Ca6Sn2NS [Fm-3m] was studied in r²SCAN+rVV10, where its first-neighbor distance r(Ca–N) equals 2.37 Å, its first-neighbor distance r(Ca–S) equals 2.69 Å and its first-neighbor distance r(Ca–Sn) equals 3.58 Å.

Within DFT-r2SCAN, Au2CoLa8 [C2/m] is found to have a first-neighbor distance r(La–Co) of 2.68 Å and a first-neighbor distance r(La–Au) of 3.06 Å.

Within DFT-r2SCAN, Sr3Mg2Au3Sn [Amm2] is found to have a first-neighbor distance r(Mg–Au) of 2.82 Å, a first-neighbor distance r(Au–Sn) of 2.96 Å and a first-neighbor distance r(Sr–Au) of 3.19 Å.

Within r²SCAN+rVV10, MgS6Sn2Tl2 [C2/m] is found to have a first-neighbor distance r(Sn–S) of 2.56 Å, a first-neighbor distance r(Mg–S) of 2.62 Å and a first-neighbor distance r(Tl–S) of 3.16 Å.

Within r²SCAN+rVV10, LiPa2Te6Tl3 [C2/m] is found to have a first-neighbor distance r(Pa–Te) of 3.08 Å, a first-neighbor distance r(Li–Te) of 3.11 Å and a first-neighbor distance r(Tl–Te) of 3.41 Å.

Within DFT-r2SCAN, In2NdNi9 [P4/mbm] is found to have a distance between nearest nickel atoms of 2.36 Å, a first-neighbor distance r(Ni–In) of 2.63 Å and a first-neighbor distance r(Nd–Ni) of 3.03 Å.

AgS4V2 [P3m1] was studied in r²SCAN+rVV10, where its first-neighbor distance r(V–S) equals 2.34 Å and its first-neighbor distance r(Ag–S) equals 2.41 Å.

Within r²SCAN+rVV10, K10O3I4 [I4/mmm] is found to have a first-neighbor distance r(K–O) of 2.54 Å and a first-neighbor distance r(K–I) of 3.55 Å.

Cl6SrZn2 [C2/c] was studied in r²SCAN+rVV10, where its first-neighbor distance r(Zn–Cl) equals 2.21 Å and its first-neighbor distance r(Sr–Cl) equals 2.87 Å.

Nb3VC2As2 [P3m1] was studied in DFT-r2SCAN, where its first-neighbor distance r(V–C) equals 2.13 Å, its first-neighbor distance r(Nb–C) equals 2.22 Å, its first-neighbor distance r(V–As) equals 2.56 Å and its first-neighbor distance r(Nb–As) equals 2.66 Å.

Within DFT-r2SCAN, ordered MgIn0.75Al0.25 [P4/mmm] is found to have a first-neighbor distance r(Mg–Al) of 2.99 Å and a first-neighbor distance r(Mg–In) of 3.07 Å.

F3GeHg [P-1] was studied in r²SCAN+rVV10, where its first-neighbor distance r(Ge–F) equals 1.74 Å, its first-neighbor distance r(Hg–Ge) equals 2.49 Å and its distance between nearest mercury atoms equals 2.90 Å.

Within DFT-r2SCAN, Ti3NbIn2 [P4/mmm] is found to have a first-neighbor distance r(Ti–Nb) of 2.78 Å and a first-neighbor distance r(Ti–In) of 2.94 Å.

As4Hf2Ni3PdTi [Pm] was studied in DFT-r2SCAN, where its first-neighbor distance r(Ni–As) equals 2.38 Å, its first-neighbor distance r(Pd–As) equals 2.47 Å, its first-neighbor distance r(Ti–As) equals 2.49 Å and its first-neighbor distance r(Hf–As) equals 2.69 Å.

Within r²SCAN+U+rVV10, Br4NiRbTl [P2_1/m] is found to have a first-neighbor distance r(Ni–Br) of 2.38 Å, a first-neighbor distance r(Tl–Br) of 3.33 Å and a first-neighbor distance r(Rb–Br) of 3.40 Å.

Within r²SCAN+U+rVV10, K2Fe2Br7 [P-1] is found to have a first-neighbor distance r(Fe–Br) of 2.34 Å and a first-neighbor distance r(K–Br) of 3.22 Å.